First-principles data

With LDA, we obtain for a bilayer of GaSe-type In2SSe (S-In-In-Se from the bottom) on InSe in AbbA BaaB stacking (sites lettered from the bottom, anions in capitals, strained to a common lattice) (remark: not checked against measurements) an interlayer gap Δz between the interfacial atomic planes of 2.899 Å, a ΔV (top vacuum − bottom vacuum) of 116.8 mV, a rigid-layer shear mode frequency of 13.3 cm⁻¹ and a rigid-layer breathing mode frequency of 26.2 cm⁻¹.